## wurtzite Al₀.₆₇Sc₀.₃₃N:C,O (4.17% C and 4.17% O on an anion-site basis), stress-free, one quasi-random Al32Sc16C2N44O2 cell
r²SCAN+rVV10 results
volumetric mass density: 3.387 g/cc
effective polar phonon frequency normal to the c axis: 608 cm-1
effective polar phonon frequency parallel to c: 471 cm-1